Computed values

Crystal	System	Functional	Remark	Result
free-standing (111) slab of polar orthorhombic (Pca21) ZrO₂ with 2 cation layers	polar axis c, in-plane lattice relaxed, with areas as cut, bare, faces named by its polarization as cut	r2SCAN+rVV10	not checked against measurements; the film left that phase as it relaxed, and what it became depends on the search	effective co-ordination number of cation layer 1, counting inwards from the face with positive bound polarisation charge 6.7; effective co-ordination number of cation layer 2, counting inwards from the face with positive bound polarisation charge 6.6
amorphous multicomponent oxide with In, Ga and Zn cations in a mole ratio of 1:2:1	O atom (bonded to 4 In at 2.05 to 2.28 Å), defect-free, quenched sample 3	r2SCAN with semicore states	such values missed their lab check; a learned potential made the glass	¹⁷O NMR quadrupolar coupling parameter C_Q 1.94 MHz
the gas-phase dissociative electron attachment e⁻ + n-C4F9 → C2F5⁻ + C2F4	parent molecule: nonafluorobutyl radical	B2GP-PLYP-D3(BJ)//ωB97X-D3(BJ)	not checked against measurements	Eth (thermochemical, 0 K) -0.27 eV
the gas-phase dissociative ionization e⁻ + IF4 → IF3⁺ + F + 2 e⁻	-	r2SCAN-D4//ωB97X-D3(BJ)	not checked against measurements	Eth (thermochemical, 0 K) 13.09 eV